Simulation summary

1. trigonal intermetallic Pt₂Al₃ (P3̄m1, no. 164), Sc at the Pt position, 1 in 18: r²SCAN substitution energy E_sub 3.9 eV
2. cubic manganese cobalt germanide Mn₂CoGe (F4̄3m, no. 216), Mg at the Ge position, 1 in 8: PBEsol (remark: doubtful) substitution energy E_sub 1.3 eV
3. rhombohedral K₂NaSbCl₆ (R3, no. 146), Cs at the K position (site 2 of 2), 1 in 8: SevenNet-0 (machine-learned potential) substitution energy E_sub -0.1 eV
4. Al7P3As4 (R3m), Ge substituting for Al (site 2 of 7), 1 in 21: r2SCAN+D3(BJ) substitution energy E_sub 2.2 eV
5. orthorhombic ordered Hf₀.₅Zr₀.₃₇₅Ti₀.₁₂₅ (Pmn2₁, no. 31), Sc at the Zr position (site 1 of 2), 1 in 12: PBEsol substitution energy E_sub -0.1 eV
6. ordered SnS₁.₅Te₀.₅, Sb at the S position (site 2 of 3) in a sheet, 1 in 18: r2SCAN+SOC (remark: doubtful: it includes the strain energy of another functional's geometry) substitution energy E_sub 1.7 eV
7. cubic intermetallic Zr₃Ag (Pm3̄n, no. 223), Cd at the Ag position, 1 in 8: r²SCAN substitution energy E_sub -0.3 eV
8. monoclinic Pb₅Sn₂Se₂Te₅ (Cm, no. 8), Ga at the Sn position (next to 3 Se and 3 Te), 1 in 6: r²SCAN substitution energy E_sub 0.6 eV
9. orthorhombic MnFe₄B₂P (Fmmm, no. 69), Ni at the Mn position, 1 in 4: PBEsol substitution energy E_sub 0.1 eV
10. trigonal intermetallic HfCuZn (P31m, no. 157), Mg at the Zn position, 1 in 9: PBEsol substitution energy E_sub 0.8 eV
11. BaCF (C2/m), P substituting for C, 1 in 8: r2SCAN+D4 substitution energy E_sub 1.1 eV
12. 2H-WS2 (P63/mmc), C substituting for S, 1 in 16: rev-vdW-DF2 substitution energy E_sub 3.8 eV
13. orthorhombic potassium scandium ruthenium oxide KScRu₂O₆ (Imm2, no. 44), Bi at the Ru position, 1 in 6: PBEsol (remark: doubtful) substitution energy E_sub 0.4 eV
14. hexagonal gold antimonide Au₂Sb (P6₃/mmc, no. 194), Sn at the Sb position, 1 in 8: PBEsol+D3(BJ) (remark: doubtful: it includes the strain energy of another functional's geometry) substitution energy E_sub -0.5 eV
15. tetragonal intermetallic CaPdAl₆ (P4/mmm, no. 123), Cu at the Pd position, 1 in 4: r²SCAN substitution energy E_sub 1.5 eV
16. hexagonal intermetallic ScMn₆Sn₆ (P6/mmm, no. 191), Sb at the Sn position (site 3 of 3), 1 in 18: PBEsol substitution energy E_sub -0.2 eV
17. tetragonal strontium magnesium palladium silicide Sr₂MgPd₄Si₃ (P4̄m2, no. 115), Ge at the Si position (4-fold site), 1 in 12: r²SCAN substitution energy E_sub -0.1 eV
18. tetragonal Mg₂SnSiN₄ (I4̄, no. 82), Sb at the Si position, under -1.5% of biaxial strain in the (001) plane, 1 in 4: AM05 (remark: doubtful: it includes the strain energy of another functional's geometry) substitution energy E_sub 5.3 eV
19. rhombohedral tantalum niobium titanium carbide Ta₂Nb₂TiC₅ (R3m, no. 160), Hf at the Nb position (site 2 of 2), 1 in 8: MACE-MPA-0 (machine-learned potential) substitution energy E_sub -1.0 eV
20. TiWRu3Co3 (P-4m2), Mg substituting for Ti, 1 in 4: r²SCAN substitution energy E_sub 2.2 eV
21. Mg3Pd2AuGa3 (P-62m), Mn substituting for Mg, 1 in 9: HSE06 substitution energy E_sub 0.3 eV
22. orthorhombic scandium silver zirconium selenide ScAgZrSe₄ (Imma, no. 74), Te at the Se position (next to 1 Ag, 2 Sc and 1 Zr), 1 in 32: PET-OMAD-S (machine-learned potential) substitution energy E_sub 0.8 eV
23. tetragonal intermetallic NiIn₆ (P4/mmm, no. 123), Pb at the In position (site 3 of 3), 1 in 24: BEEF-vdW (remark: doubtful: it includes the strain energy of another functional's geometry) substitution energy E_sub 0.2 eV
24. cubic monocalcium silicate perovskite (Pm3̄m, no. 221), Lu at the Ca position, 1 in 8: r2SCAN+D3(BJ) substitution energy E_sub 3.0 eV
25. trigonal TaMoS₂Se₂ (P3m1, no. 156), I at the Se position (site 1 of 4), 1 in 12: LDA (remark: doubtful: it includes the strain energy of another functional's geometry) substitution energy E_sub 0.9 eV
26. monoclinic In₂Ga₅PAs₆ (Cm, no. 8), Si at the As position (site 1 of 6), 1 in 18: PET-MAD-S 1.6+D3(BJ) (machine-learned potential) substitution energy E_sub 1.3 eV
27. tetragonal intermetallic TaVMoRu (P4mm, no. 99), Re at the Mo position, 1 in 8: SOGGA (remark: doubtful: it includes the strain energy of another functional's geometry) substitution energy E_sub -0.4 eV
28. monoclinic intermetallic TiAu₄ (C2/m, no. 12), Li at the Ti position, 1 in 6: r²SCAN substitution energy E_sub -0.3 eV
29. D019 WIr₃, As at the W position, 1 in 6: MS1 (remark: doubtful: it includes the strain energy of another functional's geometry) substitution energy E_sub 2.3 eV
30. tetragonal intermetallic Y₂AuAg₃ (P4mm, no. 99), Sr at the Y position (next to 6 Ag and 4 Au), 1 in 8: HSE06 substitution energy E_sub 1.1 eV
31. orthorhombic intermetallic Ru₂PtAl₃ (Cmmm, no. 65), Cd at the Al position (14-fold site), 1 in 12: r²SCAN substitution energy E_sub 3.0 eV
32. tetragonal intermetallic Ti₃Ir₄In (P4/mmm, no. 123), Hg at the In position, 1 in 4: r2SCAN+SOC substitution energy E_sub 0.9 eV